Calculated properties

When ordered Hf1.5Ti0.5AlC (P-6m2, #187) is calculated with PET-MAD-S 1.6 (machine-learned potential), the isotropic shear modulus μ (Hill approximation) is 113.2 GPa, the Young's modulus E in the Hill approximation is 264.4 GPa, the highest phonon frequency at q = 0 for the cell used in the calculation is 621.5 cm-1, the energy relative to the P3m1 ordering is -0.342 meV atom⁻¹, the Poisson's ratio (Hill) is 0.168 and the polycrystalline longitudinal elastic wave velocity v_l is 5.706 km/s.
We ran SevenNet-0 (machine-learned potential) on ordered PbS0.5Se0.5 (R-3m, #166) and found that its isotropic shear modulus μ (Hill approximation) is 21.04 GPa, its Young's modulus E in the Hill approximation is 54.72 GPa, its elastic modulus C11 is 72.49 GPa, its elastic modulus C12 is 27.19 GPa, its elastic modulus C13 is 37.39 GPa and its elastic modulus C33 is 61.78 GPa.
We ran MACE-MPA-0 (machine-learned potential) on Mo2CoNi2 intermetallic (I4mm, #107) and found that its isotropic shear modulus μ (Hill approximation) is 60.84 GPa, its Young's modulus E in the Hill approximation is 166.2 GPa, its elastic modulus C11 is 313.1 GPa, its elastic modulus C12 is 139.8 GPa, its elastic modulus C13 is 174.2 GPa and its elastic modulus C33 is 258.7 GPa.
When ThTiB4 (thorium titanium boride) (Cmmm, #65) is calculated with PET-MAD-S 1.6 (machine-learned potential), the isotropic shear modulus μ (Hill approximation) is 160.9 GPa, the Young's modulus E in the Hill approximation is 371.5 GPa, the Poisson's ratio (Hill) is 0.155, the polycrystalline longitudinal elastic wave velocity v_l is 7.030 km/s, the polycrystalline shear wave velocity is 4.494 km/s and the θ_D from the mean sound velocity is 656.6 K.
We ran PET-OMat-S (machine-learned potential) on ordered W0.25Mo0.75 (P-1, #2) and found that its isotropic shear modulus μ (Hill approximation) is 120.8 GPa, its Young's modulus E in the Hill approximation is 313.7 GPa, its highest phonon frequency at q = 0 for the cell used in the calculation is 254.9 cm-1 and its energy relative to the P2/m ordering is -0.559 meV atom⁻¹.
We ran DFT-PBEsol on Bi2AlFeO6 (bismuth aluminum iron oxide) (R3, #146) (remark: not the ground state) and found that its isotropic shear modulus μ (Hill approximation) is 55.34 GPa, its Young's modulus E in the Hill approximation is 144.8 GPa, its elastic modulus C11 is 255.6 GPa, its elastic modulus C12 is 131.7 GPa, its elastic modulus C13 is 58.94 GPa and its elastic modulus C33 is 173.7 GPa.
When Ga3As2Sb (P3m1) (on the lattice of In3As2Sb) is calculated with SevenNet-l3i5 (machine-learned potential), the isotropic shear modulus μ (Hill approximation) is 21.49 GPa, the Young's modulus E in the Hill approximation is 46.65 GPa, the elastic modulus C11 is 48.32 GPa, the elastic modulus C12 is 4.99 GPa, the elastic modulus C13 is 2.42 GPa and the elastic modulus C33 is 52.44 GPa.
When ordered Rb0.5K0.5LaS2 (C2/m, #12) is calculated with PET-OMat-S (machine-learned potential), the isotropic shear modulus μ (Hill approximation) is 21.35 GPa and the Young's modulus E in the Hill approximation is 53.63 GPa.
We ran PET-OMat-S (machine-learned potential) on Sr2CrCoO6 (strontium chromium cobalt oxide) (P4/mmm, #123) and found that its isotropic shear modulus μ (Hill approximation) is 64.77 GPa, its Young's modulus E in the Hill approximation is 166.1 GPa, its elastic modulus C11 is 175.8 GPa, its elastic modulus C12 is 121.5 GPa, its elastic modulus C13 is 93.69 GPa and its elastic modulus C33 is 177.4 GPa.
When In4P2AsSb (Amm2) is calculated with DFT-PBE, the isotropic shear modulus μ (Hill approximation) is 25.26 GPa, the Young's modulus E in the Hill approximation is 64.69 GPa, the Poisson's ratio (Hill) is 0.281, the Vickers hardness (empirical model) is 3.814 GPa, the polycrystalline longitudinal elastic wave velocity v_l is 4.057 km/s and the polycrystalline shear wave velocity is 2.240 km/s.
We ran DFT-PBEsol on ordered CuGa0.5In0.5O2 (P-3m1, #164) and found that its isotropic shear modulus μ (Hill approximation) is 43.54 GPa, its Young's modulus E in the Hill approximation is 118.8 GPa, its elastic modulus C11 is 188.2 GPa, its elastic modulus C12 is 86.53 GPa and its elastic modulus C13 is 111.0 GPa.
We ran SevenNet-0 (machine-learned potential) on ordered Cd0.25Zn0.75Se (P-43m, #215) and found that its isotropic shear modulus μ (Hill approximation) is 18.49 GPa, its Young's modulus E in the Hill approximation is 49.80 GPa, its elastic modulus C11 is 68.32 GPa, its elastic modulus C12 is 46.84 GPa and its elastic modulus C44 is 26.61 GPa.
When GeNi3Si2 (P21/m, #11) is calculated with PET-OMat-S (machine-learned potential), the isotropic shear modulus μ (Hill approximation) is 55.36 GPa and the Young's modulus E in the Hill approximation is 148.6 GPa.
When ZrNbO4 (zirconium niobium oxide) (P21, #4) is calculated with SevenNet-0 (machine-learned potential), the isotropic shear modulus μ (Hill approximation) is 59.49 GPa, the Young's modulus E in the Hill approximation is 156.9 GPa, the Poisson's ratio (Hill) is 0.319, the polycrystalline longitudinal elastic wave velocity v_l is 6.175 km/s, the polycrystalline shear wave velocity is 3.187 km/s and the θ_D from the mean sound velocity is 467.6 K.
When Mo4FeS8 (molybdenum iron sulfide) (F-43m, #216) is calculated with PET-OMat-S (machine-learned potential), the isotropic shear modulus μ (Hill approximation) is 25.13 GPa, the Young's modulus E in the Hill approximation is 68.83 GPa, the elastic modulus C11 is 111.4 GPa, the elastic modulus C12 is 75.82 GPa, the elastic modulus C44 is 31.66 GPa and the Poisson's ratio (Hill) is 0.369.
We ran PET-OMat-S (machine-learned potential) on ZrCoH2 (zirconium cobalt hydride) (Cmmm, #65) and found that its isotropic shear modulus μ (Hill approximation) is 67.78 GPa, its Young's modulus E in the Hill approximation is 177.2 GPa, its Poisson's ratio (Hill) is 0.307, its polycrystalline longitudinal elastic wave velocity v_l is 5.829 km/s, its polycrystalline shear wave velocity is 3.075 km/s and its θ_D from the mean sound velocity is 495.5 K.
We ran PET-OMat-S (machine-learned potential) on La2FeMnO6 (lanthanum iron manganese oxide) (Fm-3m, #225) and found that its isotropic shear modulus μ (Hill approximation) is 53.63 GPa, its Young's modulus E in the Hill approximation is 138.9 GPa, its elastic modulus C11 is 147.7 GPa, its elastic modulus C12 is 95.65 GPa and its elastic modulus C44 is 86.71 GPa.
We ran GFN1-xTB (tight binding) on Al5PAs4 (R3m) and found that its isotropic shear modulus μ (Hill approximation) is 29.46 GPa, its Young's modulus E in the Hill approximation is 77.18 GPa, its elastic modulus C11 is 114.7 GPa, its elastic modulus C12 is 48.31 GPa, its elastic modulus C13 is 40.20 GPa and its elastic modulus C33 is 122.5 GPa.
When ordered AlAs0.5Sb0.5 (P-4m2, #115) is calculated with DFT-PBE, the isotropic shear modulus μ (Hill approximation) is 33.55 GPa, the Young's modulus E in the Hill approximation is 84.22 GPa, the elastic modulus C11 is 108.1 GPa, the elastic modulus C12 is 22.12 GPa and the elastic modulus C13 is 41.60 GPa.
When ordered Hg0.25Zn0.75Se0.5Te0.5 (P3m1, #156) is calculated with Stillinger-Weber (force field), the isotropic shear modulus μ (Hill approximation) is 23.00 GPa, the Young's modulus E in the Hill approximation is 61.52 GPa, the elastic modulus C11 is 101.5 GPa, the elastic modulus C12 is 51.69 GPa, the elastic modulus C13 is 43.09 GPa and the elastic modulus C33 is 90.86 GPa.
When MnFeCo3Ni3 intermetallic (R-3m, #166) is calculated with MEAM (force field), the isotropic shear modulus μ (Hill approximation) is 82.65 GPa, the Young's modulus E in the Hill approximation is 218.4 GPa, the elastic modulus C11 is 329.7 GPa, the elastic modulus C12 is 146.0 GPa, the elastic modulus C13 is 138.8 GPa and the elastic modulus C33 is 328.1 GPa.
When Y2RuFeSi2 (yttrium ruthenium iron silicide) (P-4m2, #115) is calculated with PET-OMat-S (machine-learned potential), the isotropic shear modulus μ (Hill approximation) is 51.88 GPa, the Young's modulus E in the Hill approximation is 131.1 GPa, the elastic modulus C11 is 186.1 GPa, the elastic modulus C12 is 56.36 GPa, the elastic modulus C13 is 61.27 GPa and the elastic modulus C33 is 117.6 GPa.
We ran MACE-MPA-0 (machine-learned potential) on Sc2BiAlO6 (R3) and found that its isotropic shear modulus μ (Hill approximation) is 69.97 GPa, its Young's modulus E in the Hill approximation is 180.3 GPa, its elastic modulus C11 is 269.0 GPa, its elastic modulus C12 is 123.1 GPa, its elastic modulus C13 is 78.56 GPa and its elastic modulus C33 is 202.7 GPa.
When B20 CoGe (P213, #198) is calculated with DFT-PBEsol, the isotropic shear modulus μ (Hill approximation) is 87.87 GPa, the Young's modulus E in the Hill approximation is 227.5 GPa, the elastic modulus C11 is 287.6 GPa, the elastic modulus C12 is 133.2 GPa, the elastic modulus C44 is 95.80 GPa and the Poisson's ratio (Hill) is 0.295.
We ran MACE-MPA-0 (machine-learned potential) on MoRuN2 (P-3m1) and found that its isotropic shear modulus μ (Hill approximation) is 114.0 GPa, its Young's modulus E in the Hill approximation is 305.5 GPa, its highest phonon frequency at q = 0 for the cell used in the calculation is 487.7 cm-1, its Poisson's ratio (Hill) is 0.340, its polycrystalline longitudinal elastic wave velocity v_l is 6.987 km/s and its polycrystalline shear wave velocity is 3.444 km/s.
When ordered GaAs0.5Sb0.5 (P3m1, #156) is calculated with DFT-PBEsol, the isotropic shear modulus μ (Hill approximation) is 33.48 GPa, the Young's modulus E in the Hill approximation is 84.27 GPa, the elastic modulus C11 is 105.2 GPa, the elastic modulus C12 is 39.62 GPa, the elastic modulus C13 is 26.05 GPa and the elastic modulus C33 is 129.5 GPa.
When Hg6STe5 (P-4m2, #115) is calculated with PET-MAD-S 1.6 (machine-learned potential), the isotropic shear modulus μ (Hill approximation) is 12.73 GPa, the Young's modulus E in the Hill approximation is 34.58 GPa, the elastic modulus C11 is 62.97 GPa, the elastic modulus C12 is 22.67 GPa, the elastic modulus C13 is 36.01 GPa and the elastic modulus C33 is 49.68 GPa.
Measurements on GeO2 (P42/mnm) find a shear modulus of 150.9 GPa (rutile, 293 K, Hill average of single-crystal elastic constants, ultrasonic pulse), a Young's modulus of 378 GPa (tetragonal), a C11 of 337.2 GPa (rutile structure, 298 K), a C12 of 188.2 GPa (rutile structure, 298 K) and a C13 of 187.4 GPa (rutile structure, 298 K). When tetragonal GeO2 is calculated with DFT-PBE, the isotropic shear modulus μ (Hill approximation) is 122.3 GPa, the Young's modulus E in the Hill approximation is 305.2 GPa, the elastic modulus C11 is 257.6 GPa, the elastic modulus C12 is 141.8 GPa and the elastic modulus C13 is 150.2 GPa.
When ordered Cd0.5Hg0.5S0.5Se0.5 (R3m, #160) is calculated with DFT (LDA), the isotropic shear modulus μ (Hill approximation) is 15.74 GPa, the Young's modulus E in the Hill approximation is 43.53 GPa, the elastic modulus C11 is 88.22 GPa, the elastic modulus C12 is 51.36 GPa, the elastic modulus C13 is 45.89 GPa and the elastic modulus C33 is 94.87 GPa.
We ran GFN1-xTB (tight binding) on ordered AlP0.5As0.5 (R3m, #160) and found that its isotropic shear modulus μ (Hill approximation) is 33.57 GPa, its Young's modulus E in the Hill approximation is 86.62 GPa, its elastic modulus C11 is 122.0 GPa, its elastic modulus C12 is 47.34 GPa, its elastic modulus C13 is 38.04 GPa and its elastic modulus C33 is 127.5 GPa.
When As2CdSn (I-42d) is measured, the Young's modulus is 75 GPa. We ran DFT-PBEsol on chalcopyrite As2CdSn (remark: doubtful) and found that its isotropic shear modulus μ (Hill approximation) is 23.55 GPa, its Young's modulus E in the Hill approximation is 61.83 GPa, its elastic modulus C11 is 75.91 GPa, its elastic modulus C12 is 44.93 GPa, its elastic modulus C13 is 44.60 GPa and its elastic modulus C33 is 74.61 GPa.
We ran PET-MAD-S 1.6 (machine-learned potential) on CaIPSr (P4/mmm, #123) and found that its isotropic shear modulus μ (Hill approximation) is 28.24 GPa and its Young's modulus E in the Hill approximation is 68.97 GPa.